First-principles data

STe5Zr3 in P3m1 was studied in rev-vdW-DF2, where its volume equals 28.6 Å³ per atom.
Within GGA-PBEsol, AuBr2ClK2Rb2 in P2/m is found to have a volume of 36.5 Å³ per atom.
NaCl-type tin arsenide was studied in MACE-MPA-0 (machine-learned potential), where its volume equals 23.9 Å³ per atom.
Within r²SCAN, Ru5Al3 in Cmmm is found to have a volume of 13.6 Å³ per atom.